DFT results

## Nb2OCl7 in Fmm2
r²SCAN+rVV10 results
net moment: 0.00 μB per atom

## Li2TeCl6 in Pnnm
r²SCAN+rVV10 results
net moment: 0.00 μB per atom